Calculated properties

r2SCAN+D3(BJ)-ATM predicts that a sheet of AsNbO4 [P-1] (1 layer) has a m$_{e}$* of 1.92 m0.

PBEsol predicts that a phosphorus atom occupying a nitrogen lattice site (PN) in BaLaNO [Pmc2$_{1}$] (x_P = 6.25%) has a calculated largest gap near E$_{F}$ of 1.137 eV and a calculated highest occupied to lowest unoccupied eigenvalue gap of 1.137 eV.

r²SCAN predicts that a palladium atom occupying a nickel lattice site (PdNi) in Mo-Ni-Al compound MoNiAl$_{10}$ [R-3] (1 out of 4) has a D(E) averaged from about 0.4 eV below to about 0.4 eV above E$_{F}$ of 0.471 states/eV per atom.

LDA predicts that the (1 1 1) face of yttrium nickel boride (Y$_{2}$Ni$_{6}$B) [Fm-3m] (17.8 Å thick) (remark: doubtful: it includes the strain energy of another functional's geometry) has a surface energy γ of 1.67 J m-2.

HSE06 predicts that the (11-20) face of iridium nickel antimonide (IrNi$_{2}$Sb$_{6}$) [P-31m] (9.9 Å thick) has a calculated VBM–CBM gap of 0.00 eV.

rev-vdW-DF2 predicts that YZnPS [R-3m] has a minimum optical phonon frequency ω$_{min}$ at the Γ point (imaginary modes negative) of 44.09 1/cm.

HSE06 predicts that the (1 0 0) face of strontium copper nickel fluoride (SrCuNiF$_{6}$) [C2] (8.1 Å thick) has a calculated VBM–CBM gap of 4.17 eV.

PBEsol predicts that a neutral vacant palladium site (VPd) in W-Pd compound WPd$_{2}$ [Immm] (27-atom cell, Pd-rich growth conditions) has an E$_{f}$ of 2.79 eV.

optB86b-vdW gives a film with its surfaces parallel to the (010) planes of K$_{2}$N$_{2}$Cl (thickness: approx. 8 Å, indexing: ordered cell) a calculated VBM–CBM gap of 0.00 eV.

AM05 predicts that the (1 0 0) face of Ta-Ru-Rh-Ga compound TaRuRhGa [I-4m2] (10.3 Å thick) has a D(E) averaged from about 0.2 eV below to about 0.2 eV above E$_{F}$ of 0.688 states/eV per atom.

LDA gives the Ti-Ta-Co-Al compound Ti$_{3}$TaCoAl$_{5}$ [P4mm] a D(E) averaged from about 0.4 eV below to about 0.4 eV above E$_{F}$ of 0.736 states/eV per atom.

SCAN predicts that the (1 0 0) face of lead cadmium sulfide (Pb$_{5}$CdS$_{6}$) [C2/m] (10.1 Å thick) (remark: doubtful: it includes the strain energy of another functional's geometry) has a surface energy γ of 0.51 J m-2.

r²SCAN predicts that a neutral zirconium-on-nickel antisite defect (ZrNi) (10-fold site) in Zr-Ni compound ZrNi$_{12}$ [I4/mmm] (26-atom simulation cell) has a D(E) averaged from about 0.4 eV below to about 0.4 eV above E$_{F}$ of 1.127 states/eV per atom, an electron spin polarization in an energy window around E$_{F}$ of -52.81 %, a M$_{tot}$ per cell of 8.948 μB and a largest atomic spin magnetic moment of 0.675 μB.

r²SCAN predicts that a chlorine atom occupying a selenium lattice site (ClSe) in Sn$_{3}$SeTe$_{2}$ [P-3m1] (1 out of 4) (remark: doubtful) has a ΔE$_{sub}$ of 0.14 eV.

mTASK predicts that a freestanding sheet of HfSSe [C2/m] (3-layer-thick film) has an electron affinity of 4.58 eV.

HSE06 gives Mn$_{2}$SbVO$_{6}$ [P2$_{1}$/c] (remark: not the ground state) a unit-cell edge length a of 5.228 Å, a lattice parameter b of 5.373 Å, a unit-cell parameter c of 9.238 Å, a volumetric mass density of 5.842 g/cm³, an average nearest-neighbor distance of 2.010 Å and a conventional unit-cell parameter β of 124.0 deg.

r2SCAN+rVV10 gives a neutral molybdenum-on-tungsten antisite defect (MoW) in tungsten molybdenum rhenium sulfide (W$_{2}$MoReS$_{8}$) [Imm2] (24-atom simulation cell) a D(E) averaged from about 0.4 eV below to about 0.4 eV above E$_{F}$ of 0.236 states/eV per atom.

HSE06 predicts that CaAsP$_{2}$ [P-1] has a calculated min. direct gap of 0.404 eV.

PET-OMAD-S (machine-learned potential) predicts that the (100) surface of YPd3Au4 [Immm] (9.9 Å film) has a surface energy γ of 1.49 J m-2.

PBEsol predicts that the V-Fe compound V$_{6}$Fe$_{7}$ [R-3m] (remark: doubtful) has a magnetic moment of 0.29 μ_B/atom.

HSE06 gives the (100) surface of Fr4OCl2 [I4/mmm] (5.8 Å film) a surface energy γ of 0.05 J m-2.

r2SCAN+rVV10 gives a neutral Ge interstitial in Ge3Si2 [Imm2] (30-atom cell, Ge-rich) (remark: doubtful) an E$_{f}$ of 4.49 eV.

HSE06 gives the (110) surface of Pt3Ag7 [Pmm2] (4.6 Å film) a calculated VBM–CBM gap of 0.00 eV.

PBEsol predicts that a film with its surfaces parallel to the (110) planes of ordered MgZr$_{0.5}$Ti$_{0.5}$ (t ≈ 8 Å, outermost Mg atoms replaced with Ag) has an electron spin polarization in an energy window around E$_{F}$ of -2.43 % and a largest atomic spin magnetic moment of 0.571 μB.